Ba(IO3)2 (R3) | GGA-PBE | cell volume per atom 22.9 Å³/atom